DFT results

Li5NBr2 (Immm, #71) | r2SCAN | √⟨u_a²⟩ of Li at 298 K 0.152 Å | root mean square displacement (RMSD) of Li along the crystallographic b axis at 298 K 0.162 Å | u_rms of Li along c at 298 K 0.160 Å | √⟨u_a²⟩ of N at 298 K 0.096 Å | root mean square displacement (RMSD) of N along the crystallographic b axis at 298 K 0.114 Å | u_rms of N along c at 298 K 0.115 Å
K2B2S7 (C2/c) | r2SCAN | √⟨u_a²⟩ of K at 298 K 0.182 Å | root mean square displacement (RMSD) of K along the crystallographic b axis at 298 K 0.167 Å | u_rms of K along c at 298 K 0.166 Å | √⟨u_a²⟩ of B at 298 K 0.134 Å | root mean square displacement (RMSD) of B along the crystallographic b axis at 298 K 0.133 Å | u_rms of B along c at 298 K 0.137 Å
SrCaMgSbAs (Cmc21, #36) | r2SCAN+rVV10 | √⟨u_a²⟩ of Mg at 298 K 0.097 Å | root mean square displacement (RMSD) of Mg along the crystallographic b axis at 298 K 0.101 Å | u_rms of Mg along c at 298 K 0.114 Å | √⟨u_a²⟩ of Sb at 298 K 0.090 Å | root mean square displacement (RMSD) of Sb along the crystallographic b axis at 298 K 0.097 Å | u_rms of Sb along c at 298 K 0.096 Å
Hf2FeNiBi2 (I-42d, #122) | r2SCAN | u_rms of Hf along c at 298 K 0.067 Å | rms displacement of Hf perpendicular to c at 298 K 0.067 Å | u_rms of Fe along c at 298 K 0.065 Å | rms displacement of Fe perpendicular to c at 298 K 0.065 Å | u_rms of Ni along c at 298 K 0.071 Å | rms displacement of Ni perpendicular to c at 298 K 0.070 Å
Sr3CoRuO6 (C2/c, #15) | r2SCAN+U | √⟨u_a²⟩ of Ru at 298 K 0.058 Å | root mean square displacement (RMSD) of Ru along the crystallographic b axis at 298 K 0.059 Å | u_rms of Ru along c at 298 K 0.059 Å | √⟨u_a²⟩ of O at 298 K 0.084 Å | root mean square displacement (RMSD) of O along the crystallographic b axis at 298 K 0.086 Å | u_rms of O along c at 298 K 0.089 Å
Hf2ZrPt4Sb4 (I-42m, #121) | r2SCAN | u_rms of Sb along c at 298 K 0.070 Å | rms displacement of Sb perpendicular to c at 298 K 0.071 Å
rhombohedral nickel carbide | r2SCAN | u_rms of Ni along c at 298 K 0.077 Å | rms displacement of Ni perpendicular to c at 298 K 0.075 Å | u_rms of C along c at 298 K 0.071 Å | rms displacement of C perpendicular to c at 298 K 0.073 Å
Ni2MnSnO6 (R3, #146) | r2SCAN+U | u_rms of O along c at 298 K 0.071 Å | rms displacement of O perpendicular to c at 298 K 0.066 Å
Ba(SCN)Cl·H2O (Pnma, #62) | r2SCAN+rVV10 | √⟨u_a²⟩ of H at 298 K 0.268 Å | root mean square displacement (RMSD) of H along the crystallographic b axis at 298 K 0.204 Å | u_rms of H along c at 298 K 0.218 Å | √⟨u_a²⟩ of S at 298 K 0.125 Å | root mean square displacement (RMSD) of S along the crystallographic b axis at 298 K 0.155 Å | u_rms of S along c at 298 K 0.155 Å
Mg14MnVO16 (P4/mmm, #123) | r2SCAN+U | u_rms of O along c at 298 K 0.064 Å | rms displacement of O perpendicular to c at 298 K 0.064 Å
KH2PO2 (C2/c) | r2SCAN | √⟨u_a²⟩ of K at 298 K 0.149 Å | root mean square displacement (RMSD) of K along the crystallographic b axis at 298 K 0.170 Å | u_rms of K along c at 298 K 0.151 Å | √⟨u_a²⟩ of H at 298 K 0.273 Å | root mean square displacement (RMSD) of H along the crystallographic b axis at 298 K 0.266 Å | u_rms of H along c at 298 K 0.261 Å
Ba3Sn2MoO9 (C2/m, #12) | r2SCAN+U | √⟨u_a²⟩ of Ba at 298 K 0.074 Å | root mean square displacement (RMSD) of Ba along the crystallographic b axis at 298 K 0.074 Å | u_rms of Ba along c at 298 K 0.074 Å | √⟨u_a²⟩ of Sn at 298 K 0.050 Å | root mean square displacement (RMSD) of Sn along the crystallographic b axis at 298 K 0.050 Å | u_rms of Sn along c at 298 K 0.050 Å
Tm(OH)2Cl (P21/m, #11) | r2SCAN+rVV10 | √⟨u_a²⟩ of H at 298 K 0.165 Å | root mean square displacement (RMSD) of H along the crystallographic b axis at 298 K 0.182 Å | u_rms of H along c at 298 K 0.123 Å | √⟨u_a²⟩ of Cl at 298 K 0.111 Å | root mean square displacement (RMSD) of Cl along the crystallographic b axis at 298 K 0.096 Å | u_rms of Cl along c at 298 K 0.093 Å
BaSrMgSbAs (Cmc21, #36) | r2SCAN+rVV10 | √⟨u_a²⟩ of Mg at 298 K 0.105 Å | root mean square displacement (RMSD) of Mg along the crystallographic b axis at 298 K 0.116 Å | u_rms of Mg along c at 298 K 0.113 Å | √⟨u_a²⟩ of Sb at 298 K 0.095 Å | root mean square displacement (RMSD) of Sb along the crystallographic b axis at 298 K 0.107 Å | u_rms of Sb along c at 298 K 0.096 Å
BiNi2InO6 (R3, #146) | r2SCAN+U | u_rms of O along c at 298 K 0.078 Å | rms displacement of O perpendicular to c at 298 K 0.072 Å
Cr3AlC2 (P63/mmc, #194) | r2SCAN | u_rms of Cr along c at 298 K 0.061 Å | rms displacement of Cr perpendicular to c at 298 K 0.063 Å | u_rms of Al along c at 298 K 0.066 Å | rms displacement of Al perpendicular to c at 298 K 0.086 Å | u_rms of C along c at 298 K 0.069 Å | rms displacement of C perpendicular to c at 298 K 0.064 Å